Calculated properties

formula, symmetry, case, method, density [g/cm³], volume change from the perfect crystal with as many sites (uncertain by 0.5 points or more) [%]
RuAl (ruthenium monoaluminide), Pm3̄m, "random substitution of aluminum by niobium, 2.8 per 100 lattice sites, or 6% of the Al sites", DFT (PBEsol), 8.19, 1.2